First-principles data

Crystal, Symmetry, Theory, Computed electronic band gap [eV]
CsRb2KI4, P2/m, r2SCAN+rVV10, 4.4
silver copper selenide (AgCuSe), Cm, r2SCAN meta-GGA, 0.4